First-principles data

crystal, case, theory, remark, C_Q(⁷¹Ga) [MHz], η (EFG)
a-InGaZnO4 at a low density of 5.53 g/cm³, "Ga atom (bonded to 4 O; 3.95 Å from the defect) at interstitial H (charge -1; as H on metal; nearest metals Zn at 1.8 Å, In at 1.9 Å, Zn at 2.5 Å, Ga at 2.8 Å and In at 3.1 Å)", r²SCAN, such values missed their lab check; a learned potential made the glass; usually not the lowest form at this charge, -12.0, 0.72